At the PET-OMat-S (machine-learned potential) level, Ni7Li in Fm-3m, #225 shows a polycrystalline longitudinal sound velocity of 5.917 km/s, an isotropic aggregate VS of 3.233 km/s and a Debye characteristic temperature from elastic data of 487.2 K.